Calculations on a C atom (bonded to 3 F and C; C-F 1.31 to 1.42 Å, C-C 1.55 Å) of intact adsorbed hexafluoroacetylacetone (enol) on fluorinated m-HfO2(001) with 7.6 bridging F/nm² (adsorbate coverage of 0.95 per nm²) with PBEsol ΔSCF on r2SCAN+rVV10 geometries (remark: its lab check passed, but had no case like this; one of several forms of this termination; the surface is metastable, as it has a lower form; at best metastable, as a reacted form is lower) yield a C 1s binding energy (referenced to the vacuum level of the adsorbate-free surface, calibrated to one measured line) of 298.20 eV. Calculations on a C atom (in C7H9Mn; bonded to 3 C and Mn) of the adsorbed product of the step O-H* + Mn(EtCp)2 → O-Mn(EtCp)* + EtCpH on α-cristobalite SiO2(101) with 4.9 single silanols per nm² (coverage 0.61 per nm²) with r2SCAN ΔSCF on r2SCAN+rVV10 geometries (remark: its lab check passed, but had no case like this; the product may have lower forms) yield a C 1s binding energy (referenced to the vacuum level of the adsorbate-free surface, calibrated to one measured line) of 289.53 eV.